Simulation summary

1. FeGe (C2/m), (31-2) surface: r2SCAN vacuum work function 4.58 eV
2. D03 Co3Fe(331) surface: r2SCAN vacuum work function 4.52 eV
3. hexagonal LaMg3Ga2 intermetallic (P6/mmm), (10-11)-oriented surface: r2SCAN vacuum work function 3.81 eV
4. monoclinic iron boride (Fe5B2) (C2/c), (311)-oriented surface: r2SCAN+rVV10 vacuum work function 4.57 eV
5. orthorhombic PrCu4Al intermetallic (Cmmm), (131)-oriented surface: r2SCAN vacuum work function 3.68 eV
6. hexagonal holmium hafnium boride (HoHfB4) (P6/mmm), (0001)-oriented surface: r2SCAN vacuum work function 3.11 eV
7. orthorhombic scandium selenide (Sc5Se3) (Pnma), (011)-oriented surface: r2SCAN vacuum work function 3.32 eV
8. MgZnGa2 (P4/mmm), (221) surface: r2SCAN vacuum work function 3.90 eV
9. La5Te5S2 (C2/m), (20-3) surface: r2SCAN+rVV10 vacuum work function 3.98 eV
10. triclinic radium arsenide (RaAs8) (P-1), (101)-oriented surface: r2SCAN vacuum work function 3.31 eV
11. Sr3Zn4Al2 (C2/m), (100) surface: r2SCAN vacuum work function 2.57 eV
12. Ag6Au7 (R-3m), (10-14) surface: r2SCAN vacuum work function 4.57 eV
13. Sc2BiSe (P63/mmc), (11-28) surface: r2SCAN vacuum work function 3.51 eV
14. cubic cesium silver telluride (CsAg3Te3) (Pm-3n), (211)-oriented surface: r2SCAN vacuum work function 4.99 eV
15. rhombohedral LiSc3Rh4 intermetallic (R-3m), (12-38)-oriented surface: r2SCAN vacuum work function 3.59 eV
16. Y4BiS2 (Cmcm), (023) surface: r2SCAN vacuum work function 3.11 eV